{"compound": "NiO", "system": "free-standing 2D crystal, +0.75% equibiaxial in-plane strain", "method": "PBEsol", "D(E) averaged from about 0.2 eV below to about 0.2 eV above E_F [states/eV per atom]": 0.699, "electron spin polarization in an energy window around E_F [%]": -40.02, "maximum local spin moment [μB]": 0.863, "strain energy E_s [meV atom⁻¹]": 2.715, "average in-plane stress σ_2D (+ tensile, − compressive) [N/m]": 1.659}
{"compound": "FeNiP2Br2", "space_group": "Pm", "system": "-3.6% biaxial strain in the (001) plane", "method": "LDA", "D(E) averaged from about 0.2 eV below to about 0.2 eV above E_F [states/eV per atom]": 0.594}